According to r2SCAN-D4/SMD//B3LYP-D4, aqueous-phase scission of the silicon–oxygen bond in Si(OH)3-OSi(OH)3 (a molecular model for SiO2) by the OH⁻ ion (4 additional explicit water molecules, 1 M etchant, associative mechanism) (remark: this method missed its lab check) has a G(reactant complex) − G(separated reactants) at 25 °C of -44.4 kJ/mol, a Gibbs free energy of the first transition state (Si-O bond formation and 2 H transfers) relative to the separated reactants at 25 °C of 16.4 kJ/mol, a free energy ΔG of the reaction intermediate referenced to infinitely separated reactants (adduct, 25 °C) of -2.6 kJ/mol, a G(TS2) − G(separated reactants) for the Si–O bond-breaking step at 25 °C of 16.4 kJ/mol and a relative Gibbs energy of the post-reaction complex (25 °C, separated reactants as zero) of -25.7 kJ/mol.